crystal	system	functional	remark	result
Si vacancy with added H near the interface of SiO2 on the polar faces of 4H-SiC	distance from interface 1 0.7 Å, within 4H-SiC, (0001) Si-face in contact with SiO2	DFT-HSE06	one site in one model	total spin magnetic moment (q = -3) 0.00 μB; shortest bond length of the H atom, to C, charge state -3 1.102 Å; atomic charge of H in the intrinsic atomic orbital basis, charge state -3 0.24 e
V_O near the interface of orthorhombic HfO2 with its (100) face on amorphous SiO2	layer: amorphous SiO2, distance from interface 1: 5.7 Å, bonded atoms: 2 Si	DFT-HSE06	one site in one model	total spin magnetic moment (q = +1) 1 μB; shortest Si-Si distance across the vacancy in charge state +1 4.16 Å; largest atomic Hirshfeld spin population, on Si, charge state +1 0.66 μB
V_Ga near the interface of SiO2 with the (1-100) face of GaN	0.6 Å into GaN from interface no. 2, site having 3 N and 1 O atoms as bonding partners	DFT-HSE06	one site in one model	total spin magnetic moment (q = -3) 0.00 μB; d_min(O-N) across the vacancy, q = -3 3.02 Å
V_Si near the interface of HfO2 over SiO2 on Si(110)	0.6 Å into the Si from interface 4, the lower (110) face of Si against SiO2, at a site bonded to 1 O + 3 Si	DFT-HSE06	one site in one model	total spin magnetic moment (q = +1) 1 μB; d_min(O-Si) across the vacancy, q = +1 1.66 Å; largest atomic Hirshfeld spin population, on Si, charge state +1 0.54 μB